Calculations on Cd at the Al position (CdAl) in α-Al2O3 (charge 0, spin 1/2, about C1 symmetry, nucleus: O with 3 Al at 1.83 to 1.97 Å and 1 Cd at 2.03 Å, 4.11 Å from the atom with the most spin) with DD-PBE0 on HSE06 geometries yield an isotropic hyperfine interaction with the oxygen-17 nucleus of -32.1 MHz, an anisotropic ¹⁷O hyperfine coupling constant b (A∥ = a + 2b) of -38.6 MHz, an electric quadrupole interaction constant eQV_zz/h of O-17 of -4.48 MHz and a ∫(ρ↑ − ρ↓) dV over the atom's Voronoi cell of 0.221 electrons.

With r²SCAN on HSE06 geometries, we obtain for Mo at the Zr position (MoZr) in monoclinic O2Zr (charge -1, spin 3/2, about C1 symmetry, nucleus: O with 3 Zr at 2.13 to 2.26 Å and 1 Mo at 2.22 Å, 2.22 Å from the atom with the most spin) (remark: in a test radical the isotropic part was over 25% off the all-electron value) an isotropic hyperfine interaction with the oxygen-17 nucleus of -5.83 MHz and an anisotropic ¹⁷O hyperfine coupling constant b (A∥ = a + 2b) of 1.28 MHz.